First-principles data

r2SCAN gives LiZnSb (F-43m, #216) a per-axis rms displacement of Li atoms from equilibrium at 0 K of 0.096 Å, a per-axis rms displacement of Zn atoms from equilibrium at 0 K of 0.051 Å and a per-axis rms displacement of Sb atoms from equilibrium at 0 K of 0.040 Å.

r2SCAN+rVV10 gives alpha-TiNBr a per-axis rms displacement of Ti atoms from equilibrium at 0 K of 0.041 Å, a per-axis rms displacement of N atoms from equilibrium at 0 K of 0.053 Å and a per-axis rms displacement of Br atoms from equilibrium at 0 K of 0.047 Å.

r2SCAN gives Bi2ScInO6 (R3, #146) a per-axis rms displacement of Bi atoms from equilibrium at 0 K of 0.033 Å, a per-axis rms displacement of Sc atoms from equilibrium at 0 K of 0.041 Å, a per-axis rms displacement of In atoms from equilibrium at 0 K of 0.033 Å and a per-axis rms displacement of O atoms from equilibrium at 0 K of 0.059 Å.

r2SCAN+U predicts that SrV4O10 (P-1, #2) has a per-axis rms displacement of Sr atoms from equilibrium at 0 K of 0.043 Å, a per-axis rms displacement of V atoms from equilibrium at 0 K of 0.038 Å and a per-axis rms displacement of O atoms from equilibrium at 0 K of 0.059 Å.

r2SCAN+U+rVV10 gives NiSn2F6 (P-3, #147) a per-axis rms displacement of Ni atoms from equilibrium at 0 K of 0.045 Å, a per-axis rms displacement of Sn atoms from equilibrium at 0 K of 0.045 Å and a per-axis rms displacement of F atoms from equilibrium at 0 K of 0.068 Å.

r2SCAN+rVV10 gives Ba2VSe4 (P21/m, #11) a per-axis rms displacement of Ba atoms from equilibrium at 0 K of 0.043 Å, a per-axis rms displacement of V atoms from equilibrium at 0 K of 0.045 Å and a per-axis rms displacement of Se atoms from equilibrium at 0 K of 0.049 Å.

r2SCAN gives YRh3Si2 (Imma, #74) a per-axis rms displacement of Y atoms from equilibrium at 0 K of 0.041 Å, a per-axis rms displacement of Rh atoms from equilibrium at 0 K of 0.035 Å and a per-axis rms displacement of Si atoms from equilibrium at 0 K of 0.046 Å.

r2SCAN predicts that BaCa2V2O8 (R-3, #148) has a per-axis rms displacement of Ba atoms from equilibrium at 0 K of 0.039 Å, a per-axis rms displacement of Ca atoms from equilibrium at 0 K of 0.051 Å, a per-axis rms displacement of V atoms from equilibrium at 0 K of 0.039 Å and a per-axis rms displacement of O atoms from equilibrium at 0 K of 0.061 Å.